Formula; Symmetry; Case; Theory; E_form [eV]
rhombohedral B2 Hg1 O6 Sn1; R3̄; neutral vacancy on the O sublattice, 40-atom supercell, elemental reference states; r2SCAN meta-GGA; 5.11